{"compound": "(101)-oriented alpha-cristobalite SiO2 with 4.9 surface NH2 sites per nm²", "system": "band of the symmetric N-H stretch of weakly hydrogen-bonded NH2 bonded to Si (the higher in wavenumber of 2 such; 4 modes per cell), 1.6 nm² cell", "method": "r²SCAN+rVV10", "remark": "one of several forms of this termination", "bond length averaged over the stretching bonds [Å]": 1.015, "Cartesian force constant of the bonded pair projected onto the bond axis [eV/Å²]": 40.9, "H-bond length d(H···N) [Å]": 2.47}
{"compound": "otherwise clean Si(001)-2×1", "system": "band of the Si-Si stretch of SiH2 bonded to two Si (mixed with the motion of the slab's own bonds; the higher in wavenumber of 2 such; one mode per cell) at the reacting site before the step SiH2* → Si* + H2(g) (bridging the two atoms of one dimer (Si and Si)), 2.4 nm² cell", "method": "r²SCAN+rVV10", "bond length averaged over the stretching bonds [Å]": 2.321, "Cartesian force constant of the bonded pair projected onto the bond axis [eV/Å²]": 8.8, "relative contribution of the named vibration to the band [%]": 69}
{"compound": "(0001)-oriented β-Si3N4 with 6.0 NH2 and 6.0 NH surface species per nm²", "system": "band of the antisymmetric Si-H stretch of SiH2 bonded to I and N (one mode per cell) at the reacting site after the step N-H* + SiH2I2 → N-SiH2I* + HI, 1.5 nm² cell", "method": "DFT (PBEsol)", "remark": "the product may have lower forms", "bond length averaged over the stretching bonds [Å]": 1.494}